First-principles data

trigonal Ge4SiC (P3m1), (0001) biaxial strain, ε = -3% by DFT-r2SCAN → DOS within ~0.2 eV of EF 0.143 states/eV per atom, E(ε) − E(0) 21.59 meV/atom, average of the two in-plane principal stresses (tension taken as positive) -6.112 GPa
monoclinic Pt2AuCu2Pd3 (C2/m) by SevenNet-l3i5 (machine-learned potential) → atomic volume 15.1 A^3/atom
triclinic Fr5BrClI3 (P-1), P1-type order, 42% pairs of dissimilar atoms by DFT-PBEsol → total energy minus that of the Cm configuration in which 37% of pairs are unlike 0.963 meV/atom
monoclinic Ba3Au4In2 (C2/m), -2.4% uniaxial strain parallel to [010] by DFT-r2SCAN → atomic volume 29.5 A^3/atom